Simulation summary

Compound & Method & Formation energy per atom [eV/atom] & lab value \\
\hline
hexagonal MnAs & r²SCAN & -0.45 & formation enthalpy -13.7 kcal/mol (298 K) \\